Computed values

r2SCAN run on Pd7MnGe2 in I4/mmm, (100) facet finished: workfunction = 4.63 eV
PBEsol run on Ni7CoSi8 in P-1, (110) facet, no spin finished: workfunction = 5.11 eV
r2SCAN run on InNi2Ti2 in P4_2/mnm, (101) facet, no spin finished: workfunction = 4.08 eV
r²SCAN+rVV10 run on Sc6Te2Se in Pnma, (001) surface finished: workfunction = 3.60 eV
PBEsol run on CuSb in P6_3/mmc, (10-11) facet finished: workfunction = 4.45 eV
r2SCAN run on TbZnGe in P63/mmc, (11-28) surface finished: workfunction = 3.87 eV
r2SCAN run on Ti7Ga2O6 in C2/m, (40-1) facet finished: workfunction = 4.25 eV
r2SCAN run on KCd11C12N24 in C2/m, (33-1) facet finished: workfunction = 5.26 eV
r2SCAN run on Ta5Ge3 in I4/mcm, (112) facet finished: workfunction = 3.92 eV
r²SCAN+D4 run on Ge3Te4 in R-3m, (01-15) facet finished: workfunction = 4.60 eV
RPBE run on tetragonal Fe2B in I4/mcm, (111) surface finished: workfunction = 4.23 eV; vs experiment: Fe2B (I4/mcm): work function 3.3 eV
r2SCAN run on In2Fe3Mn4 in P-1, (01-1) facet finished: workfunction = 3.98 eV
r²SCAN+rVV10 run on Ga2La2Si in Cmcm, (010) facet finished: workfunction = 2.29 eV
r2SCAN run on Al5Ba3 in P6_3/mmc, (0001) facet finished: workfunction = 2.08 eV
r2SCAN run on WYN2 in Pnma, (212) facet finished: workfunction = 3.48 eV
r2SCAN run on MnPd3Ge2 in Pnma, (012) surface finished: workfunction = 4.35 eV